* AsHNa2 (I4mm, No. 107): PET-OMAD-S (machine-learned potential) wavenumber of the lowest-lying optical phonon at the Brillouin zone centre (negative if imaginary) 99.63 cm-1
* Al2Ga2In3P7 (I-4m2, No. 119), on the lattice of In3Ga2Al2As7: DFT-PBEsol wavenumber of the lowest-lying optical phonon at the Brillouin zone centre (negative if imaginary) 48.04 cm-1
* SiZn2 (Fm-3m, No. 225), +1% biaxial strain in the (001) plane: HSE12s wavenumber of the lowest-lying optical phonon at the Brillouin zone centre (negative if imaginary) 133.2 cm-1
* Hf2TaWS4Se4 (C2/m): rVV10 wavenumber of the lowest-lying optical phonon at the Brillouin zone centre (negative if imaginary) 20.55 cm-1